Computed values

[rev-vdW-DF2] Ru(C2H5)(CO)* → Ru(C2H5)* + CO* on Ru(10-15) (remark: this method missed its lab check): forward barrier Ea,fwd, referenced to the adsorbed reactant = 0.14 eV
[optB88-vdW//rev-vdW-DF2] Mo(OH)Cl3* → MoCl3* + OH* on Mo(110) (remark: the same calculation in rev-vdW-DF2 missed its lab check; the path may rise further; only an estimate, as no saddle converged; further bonds break past the saddle; the top lies below the separated reactants or products): forward barrier Ea,fwd, referenced to the adsorbed reactant = 0.24 eV